HfSnSi2O8 (space group I-4m2) was studied in GGA-PBEsol, where its effective mass of electrons equals 0.42 m0. scheelite HfGeO4 was studied in GLLB-SC, where its effective mass of electrons equals 0.49 m0. Cd3HgZn2S6 (space group Cm) (-1.2% uniaxial strain along [100]) was studied in GGA-PBE, where its effective mass of electrons equals 0.11 m0. An ultrathin sheet of PbSnI6 (biaxially strained in plane by +2.4%) was studied in GLLB-SC, where its effective mass of electrons equals 1.95 m0. ZrTi2GeO8 (space group P2) (-1.5% strain applied along the [010] axis) was studied in GGA-PBEsol, where its effective mass of electrons equals 1.06 m0. Within GGA-PBE, Al8P7As (space group R3m) is found to have an effective mass of electrons of 0.33 m0. Within GGA-PBEsol, Cs2LiGaH4F2 (space group C2/m) (+2% uniaxial strain along [001], other dimensions held) is found to have an effective mass of electrons of 0.60 m0. Ca2HfSnO6 (space group Fm-3m) was studied in GGA-PBE, where its effective mass of electrons equals 0.36 m0. Ba2MgCl6 (space group P-3m1) was studied in GGA-PBE, where its effective mass of electrons equals 0.51 m0. Cu4NCl (space group P-43m) was studied in GGA-PBEsol, where its effective mass of electrons equals 0.15 m0. BiBr (space group C2/m) was studied in LDA, where its effective mass of electrons equals 0.15 m0. An ultrathin sheet of In3GaSe3S was studied in r²SCAN, where its effective mass of electrons equals 0.21 m0. Within r²SCAN, ScIn3N4 (space group Pm) is found to have an effective mass of electrons of 0.16 m0. Within GGA-PBEsol, 14H-SiC (biaxially strained by -2.4% in the (0001) plane) is found to have an effective mass of electrons of 0.49 m0. In experiments on unstrained SiC (alpha, wurtzite, P63mc), the electron mass is 0.6 m_e (300 K). GeSi5N8 (space group Pm) (+1.5% biaxial strain in (001), no Poisson relaxation) was studied in GFN1-xTB (tight binding), where its effective mass of electrons equals 0.94 m0. Mg5CdO6 (space group C2/m) was studied in GGA-PBE, where its effective mass of electrons equals 0.33 m0. Cd5ZnS6 (space group Cm) was studied in PBE+D3, where its effective mass of electrons equals 0.13 m0. hexagonal BN (+3% biaxial strain in (0001), no Poisson relaxation) was studied in vdW-DF, where its effective mass of electrons equals 0.53 m0. Zr3Ge3N8 (space group R-3m) was studied in LDA (VWN), where its effective mass of electrons equals 0.54 m0. HfZr2TiO8 (space group Pm) (+1.5% biaxial strain in the (001) plane) was studied in GGA-PBEsol, where its effective mass of electrons equals 1.15 m0. ScPb2NbO6 (space group Amm2) (-1.5% biaxial strain in the (001) plane, other dimensions held) was studied in WC (remark: doubtful), where its effective mass of electrons equals 0.98 m0. Within r²SCAN, In4SiGe3O14 (space group R-3m) (-2% uniaxial strain along [1-100]) is found to have an effective mass of electrons of 0.22 m0. HfWO5 (space group I4mm) was studied in LDA+U, where its effective mass of electrons equals 0.42 m0. SnGe3S2Se2 (space group Pm) (-1.2% strain applied along the [010] axis) was studied in GGA-PBEsol (remark: doubtful), where its effective mass of electrons equals 0.21 m0.